First-principles data

At the HSE06//r2SCAN+rVV10 level, initially bare anatase TiO2(001), after replacing 1.6 O per nm² by S (1.28 nm² cell) (remark: the starting surface has a lower form) shows a VBM of the upper half of the slab vs. vacuum of -6.61 eV and a LUMO energy of the top half of the slab with respect to the vacuum level of -4.76 eV.